Simulation summary

## low-density a-InGaZnO₄ (ρ = 5.53 g/cm³), O atom (bonded to 3 In and 1 Zn at 2.01 to 2.32 Å), defect-free, quenched sample 5
r2SCAN results
remark: such values missed their lab check; a learned potential made the glass
¹⁷O quadrupolar coupling constant C_Q: -2.38 MHz
quadrupole asymmetry parameter η: 0.54